formula, symmetry, case, theory, result
WTi3C4, I4/mmm, "(100) surface, 10.7 Å film", r2SCAN, density of states within about 0.2 eV of the Fermi level 0.276 states/eV per atom
(1 1 0) FeCo4Al3 surface, P4/mmm, 10.0 Å thick, LDA, density of states within about 0.2 eV of the Fermi level 0.635 states/eV per atom; spin polarisation near the Fermi level -13.12 %; largest spin moment on one atom 2.845 μB
(1 0 0) BaIrCu surface, C2/m, 15.9 Å thick, r2SCAN, density of states within about 0.2 eV of the Fermi level 0.424 states/eV per atom
AuSn2, C2/c, -, HSE06, density of states within about 0.2 eV of the Fermi level 0.368 states/eV per atom
(1 1 0) Sc5IrNi4 surface, P4/mmm, 8.8 Å thick, HSE06, density of states within about 0.2 eV of the Fermi level 0.405 states/eV per atom
(1 0 0) ZrIr2In surface, I4/mmm, 8.6 Å thick, r2SCAN+D3(BJ)-ATM, density of states within about 0.2 eV of the Fermi level 0.447 states/eV per atom
La3ZnAl3Si2, P-62m, -, r2SCAN, density of states within about 0.2 eV of the Fermi level 0.342 states/eV per atom
Sr4Ca3Au2, C2/m, -, HSE06, density of states within about 0.2 eV of the Fermi level 0.760 states/eV per atom
Au3Ag8, -, "(100) film, about 9 Å thick ({510} on the underlying cubic axes), with Pd for the outermost Ag", OFR2, density of states within about 0.2 eV of the Fermi level 0.304 states/eV per atom
Fe4CoSi, P4/mmm, "(110) surface, 7.9 Å film", HISS, density of states within about 0.2 eV of the Fermi level 0.175 states/eV per atom; spin polarisation near the Fermi level 35.68 %; largest spin moment on one atom 3.300 μB
(1 0 0) BaMn2Ge2 surface, I4/mmm, 6.0 Å thick, PBEsol, density of states within about 0.2 eV of the Fermi level 0.596 states/eV per atom; spin polarisation near the Fermi level 37.45 %; largest spin moment on one atom 2.562 μB
(10-10) MnNi3Ga2 surface, P-3m1, 14.0 Å thick, r2SCAN, density of states within about 0.2 eV of the Fermi level 0.509 states/eV per atom; spin polarisation near the Fermi level -21.54 %; largest spin moment on one atom 3.827 μB